{"formula": "Cd2HgZnSe4", "sg": "P-4m2", "case": "neutral Cd vacancy, 32-atom cell, from the pure elements", "xc": "HSE06", "remark": "doubtful: it includes the strain energy of another functional's geometry", "formation energy [eV]": 4.10}
{"formula": "Sc4HfTiO10", "sg": "Cm", "case": "neutral O vacancy (site 5 of 10), 48-atom cell, from the pure elements", "xc": "r2SCAN", "formation energy [eV]": 6.91}
{"formula": "Hf6PdAs2", "sg": "P31m", "case": "neutral Hf_i center, supercell size: 27 atoms, reference: pure elements", "xc": "r2SCAN", "formation energy [eV]": 4.06}
{"formula": "C2BiO3", "sg": "C2/m", "case": "neutral C vacancy, 36-atom cell, from the pure elements", "xc": "HSE06+D3(BJ)", "remark": "doubtful: it includes the strain energy of another functional's geometry", "formation energy [eV]": 0.63}
{"formula": "Cr5B2Ge", "sg": "I4/mcm", "case": "neutral C interstitial, 32-atom cell, from the pure elements", "xc": "SCAN", "remark": "doubtful: it includes the strain energy of another functional's geometry", "formation energy [eV]": 1.82}
{"formula": "TiRu5Al4", "sg": "P4/mmm", "case": "neutral Ru vacancy (site 1 of 3), 40-atom cell, from the pure elements", "xc": "r2SCAN", "formation energy [eV]": 1.38}
{"formula": "MgSc3O", "sg": "Pm-3m", "case": "neutral V_O center, supercell size: 40 atoms, reference: pure elements", "xc": "r2SCAN", "formation energy [eV]": 7.13}
{"formula": "ZrRuAl", "sg": "P31m", "case": "neutral Al vacancy, 27-atom cell, from the pure elements", "xc": "BEEF-vdW", "remark": "doubtful: it includes the strain energy of another functional's geometry", "formation energy [eV]": 2.59}
{"formula": "YbNi4Au", "sg": "F-43m", "case": "neutral V_Ni center, supercell size: 24 atoms, reference: pure elements", "xc": "PBEsol", "formation energy [eV]": 1.33}
{"formula": "Ba2Sr7", "sg": "P-31m", "case": "neutral V_Ba center, Sr-rich limit, 27-atom supercell", "xc": "r2SCAN+D4", "remark": "doubtful: the cells may be in different spin or electronic states, so their differences needn't come from the stated change", "formation energy [eV]": 0.37}
{"formula": "Ta3Mo", "sg": "Fm-3m", "case": "neutral V_Ta center (next to 4 Mo and 4 Ta), Ta-rich limit, 32-atom supercell", "xc": "r2SCAN", "formation energy [eV]": 3.48}
{"formula": "BaZnCr2O8", "sg": "R-3", "case": "neutral Zn_Cr center, supercell size: 36 atoms, reference: pure elements", "xc": "r2SCAN+rVV10", "remark": "doubtful", "formation energy [eV]": 9.40}
{"formula": "VTaCSi", "sg": "P-3m1", "case": "neutral v_Ta center, supercell size: 32 atoms, reference: pure elements", "xc": "r2SCAN", "formation energy [eV]": 2.78}
{"formula": "Sc2CoSnO6", "sg": "R3", "case": "neutral Sc_Co center, supercell size: 40 atoms, reference: pure elements", "xc": "r2SCAN+rVV10", "formation energy [eV]": -5.17}
{"formula": "AgAl6", "sg": "I4/mmm", "case": "neutral V_Al center (site 3 of 3), Ag-rich limit, 35-atom supercell", "xc": "LDA", "formation energy [eV]": 0.63}
{"formula": "In3AlAs2Sb2", "sg": "Amm2", "case": "neutral Sb vacancy, 32-atom cell, from the pure elements", "xc": "r2SCAN", "formation energy [eV]": 2.52}
{"formula": "BaZnGa", "sg": "P-6m2", "case": "neutral Ga_i center, supercell size: 24 atoms, reference: pure elements", "xc": "PBEsol", "formation energy [eV]": 0.37}
{"formula": "Mg14NbBi", "sg": "P-6m2", "case": "neutral V_Mg center (next to 1 Bi, 10 Mg and 1 Nb), supercell size: 48 atoms, reference: pure elements", "xc": "LDA", "remark": "doubtful: it includes the strain energy of another functional's geometry", "formation energy [eV]": 1.01}
{"formula": "CsK3Au2Sb2", "sg": "Pm", "case": "neutral K vacancy (site 2 of 3), 32-atom cell, from the pure elements", "xc": "r2SCAN", "formation energy [eV]": 1.32}
{"formula": "YFeIn5", "sg": "P4/mmm", "case": "neutral Y_Fe center, supercell size: 28 atoms, reference: pure elements", "xc": "r2SCAN", "formation energy [eV]": 0.49}
{"formula": "In4Ga3P6As", "sg": "Imm2", "case": "neutral V_In center (site 2 of 4), supercell size: 28 atoms, reference: pure elements", "xc": "LDA", "remark": "doubtful: it includes the strain energy of another functional's geometry", "formation energy [eV]": 4.33}
{"formula": "Zr3CoPtNiAl3", "sg": "P3", "case": "neutral Co_i center, supercell size: 27 atoms, reference: pure elements", "xc": "HSE06", "remark": "doubtful: it includes the strain energy of another functional's geometry", "formation energy [eV]": 2.96}
{"formula": "RuCu8Al3", "sg": "P3m1", "case": "neutral V_Al center (next to 13 Cu and 1 Ru), supercell size: 48 atoms, reference: pure elements", "xc": "rMS-RPBEl", "remark": "doubtful: it includes the strain energy of another functional's geometry", "formation energy [eV]": 2.08}
{"formula": "TiSn3S5Se3", "sg": "P1", "case": "neutral V_Se center (site 1 of 3), supercell size: 24 atoms, reference: pure elements", "xc": "r2SCAN", "remark": "doubtful: it includes the strain energy of another functional's geometry", "formation energy [eV]": 1.23}